Simulation summary

FeRuGe (space group Pnma); r2SCAN meta-GGA; compression modulus: 197 GPa
orthorhombic Ti₂GeO₅ (space group Imma); r2SCAN+U; density ρ: 4.25 g/cm3; decomposition energy ΔE_d (compound minus competing phases): 90 meV atom⁻¹; total density of states (TDOS) at E_F: 0.03 per eV per atom
orthorhombic TiGeO₄ (space group Cmmm); r2SCAN+U; E_form: -2.60 eV per atom
FeMoO4 (space group P-421m); r2SCAN+U; modulus of rigidity: 100 GPa; Young modulus: 260 GPa
monoclinic Ca₆CoPd₈Si₃ (space group C2/m), double counting: fixed, bands: pbesol, kelvin: 600; PBEsol+DMFT at 600 K with a fixed double counting, paramagnetic; E_g (DMFT, paramagnetic): 0.0 eV; mass enhancement m*/m from DFT+DMFT: 1.22; Sommerfeld coefficient γ per formula unit from DMFT: 17.7 mJ/(mol K²); largest screened local moment along one axis from paramagnetic DMFT: 0.41 Bohr magnetons; largest instantaneous local magnetic moment along one axis from DMFT: 1.37 Bohr magnetons
GeTe (space group R-3m); r2SCAN+rVV10; total density of states (TDOS) at E_F: 0.055 per eV per atom
triclinic Na₁₂Co₄O(CO₃)₈Cl₃ (space group P1̄); r2SCAN+U (remark: the magnetic order is undecided); largest atom-resolved magnetic moment: 2.64 Bohr magnetons; magnetization: 0.09 T; lowest energy among non-FM spin configurations, referenced to FM: -3 meV per magnetic atom
monoclinic ZrNiCu₂ (space group Cm); GGA-PBEsol; V/N: 13.5 Å3/atom
RuV2O5 (space group P21/c); HSE06 hybrid DFT; calculated bandgap energy: 1.29 eV
cubic VBe₃ (space group Pm3̄m); r2SCAN meta-GGA; calculated bandgap energy: 0.00 eV
monoclinic Fe₂Al₅Ge₃ (space group Cm); r2SCAN meta-GGA; E_form: 0.03 eV per atom
hexagonal LiAlMo₄O₈ (space group P6₃mc); r2SCAN+U; compression modulus: 179 GPa
trigonal CoTiN₂ (space group P3m1); r2SCAN meta-GGA; largest atom-resolved magnetic moment: 1.95 Bohr magnetons; magnetization: 0.00 T; unsigned degree of spin polarisation at E_F: 0.00 %; lowest energy among non-FM spin configurations, referenced to FM: -50 meV per magnetic atom
CaPtW3O12 (space group R-3), (11-20) surface; r2SCAN meta-GGA (remark: perhaps lowered by a distortion); surface formation energy: 0.67 J/m²
monoclinic Ba₁₂Lu₅Bi₉O₄₂ (space group C2/m); r2SCANh; E_form: -2.30 eV per atom
trigonal LiFeSe₂ (space group P3m1), (011̄2) slab; r2SCAN+rVV10 (remark: perhaps lowered by a distortion); surface formation energy: 0.35 J/m²
NaCdBi (space group P63mc); G0W0 from HSE06 with spin-orbit coupling; signed inversion gap at the G0W0 level (negative when bands are inverted): -0.38 eV; energy margin of the topological classification (G0W0): 0.38 eV; lasting inversion energy E_inv at the G_0W_0 level: 0.00 eV
orthorhombic Ta₂PtSn₃ (space group Pmma); r2SCAN meta-GGA (remark: the magnetic order is undecided); largest atom-resolved magnetic moment: 0.22 Bohr magnetons; magnetization: 0.01 T; unsigned degree of spin polarisation at E_F: 17 %; lowest energy among non-FM spin configurations, referenced to FM: 0.0 meV per magnetic atom
orthorhombic LaMgGaTe₄ (space group Ama2); r2SCAN+rVV10; compression modulus: 38 GPa
α-PbO2-type SnO2 (space group Pbcn); r2SCAN+rVV10; E_form: -1.94 eV per atom; vs observed: SnO2 (tetragonal, P42/mnm): formation enthalpy -580.7 kJ/mol, or -2.006 eV/atom (298 K)
Tl2UO6 (space group P321); HSE06 hybrid DFT; calculated minimum direct energy gap: 2.74 eV
orthorhombic Zn₂SnSiN₄ (space group Pmn2₁); r2SCAN+rVV10; V/N: 11.7 Å3/atom
monoclinic MgW₃O₈ (space group P2/m); r2SCAN+U; compression modulus: 202 GPa
monoclinic CrFe₃As₃ (space group Cm); r2SCAN+rVV10; largest atom-resolved magnetic moment: 2.95 Bohr magnetons; magnetization: 1.23 T; unsigned degree of spin polarisation at E_F: 11 %; lowest energy among non-FM spin configurations, referenced to FM: 13 meV per magnetic atom
NiIn3O6 (space group P-31m); r2SCAN+U; calculated bandgap energy: 1.08 eV
monoclinic MnFe₆Al₃ (space group P2₁/m); derived from the RPA on the volume (on r2SCAN's orbitals); theoretical density from the RPA equilibrium volume: 6.14 g/cm3
trigonal Cr₂Sn₂S₅ (space group P3̄m1); r2SCAN+rVV10 (remark: the magnetic order is undecided); magnetic moment per atom: 0.64 μB per atom
trigonal La₆Gd₂O₁₁ (space group P3̄m1); r2SCAN meta-GGA; magnetic moment per atom: 0.00 μB per atom
monoclinic B₅O₃N₃ (space group Cc); AFQMC on cohesion (against r2SCAN); AFQMC correction to the cohesive energy: -0.09 eV per atom
orthorhombic LaHfNbO₅ (space group Pbca); r2SCAN+rVV10; E_form: -3.47 eV per atom
orthorhombic Nb₂VO₅ (space group Cmcm); r2SCAN+U; largest atom-resolved magnetic moment: 1.78 Bohr magnetons; magnetization: 0.65 T; unsigned degree of spin polarisation at E_F: 100 %; lowest energy among non-FM spin configurations, referenced to FM: 10 meV per magnetic atom
tetragonal K₂Ag₄CdF₁₆ (space group P422), (112) slab; r2SCAN meta-GGA; surface formation energy: 0.29 J/m²